Within PBEsol, NiLuC$_{2}$ (space group Amm2) (remark: not checked against measurements; the phonons aren't converged; the lattice has imaginary phonons at 295 K in one or more functionals) is found to have a ρλ along the a axis at constant λ of 9.97 ×10⁻¹⁶ Ω m², a ρλ along the b axis at constant λ of 37.3 ×10⁻¹⁶ Ω m², a ρλ along the c axis at constant λ of 52.4 ×10⁻¹⁶ Ω m² and a direction-averaged ρ₀λ product (constant mean free path approximation) of 20.5 ×10⁻¹⁶ Ω m².
NaTl-type LiCd (space group Fd-3m) (r2SCAN structure) was studied in LAK, where its ρ₀λ figure of merit in the constant-mean-free-path approximation equals 10.0 ×10⁻¹⁶ Ω m².
Within LAK, LaIrIn5 (space group P4/mmm) (r2SCAN structure) is found to have a ρλ along the a axis at constant λ of 16.6 ×10⁻¹⁶ Ω m², a ρλ along the c axis at constant λ of 26.2 ×10⁻¹⁶ Ω m² and a resistivity-mean free path product ρλ in the constant-λ approximation (from the orientationally averaged conductivity) of 18.9 ×10⁻¹⁶ Ω m².
Zn$_{7}$Ru$_{9}$Sb$_{8}$ (space group Fm$\bar{3}$m) (cell and coordinates from the r²SCAN meta-GGA) was studied in PBEsol, where its ρ₀λ figure of merit in the constant-mean-free-path approximation equals 37.1 ×10⁻¹⁶ Ω m².